DFT results

At the DFT-PBEsol level, an isolated Al adatom on W(110) under 3% biaxial compressive strain (remark: the same calculation in r2SCAN+rVV10 missed its lab check on metal adatoms) shows an E$_{ad}$, free-atom reference (negative for exothermic adsorption) of -4.100 eV.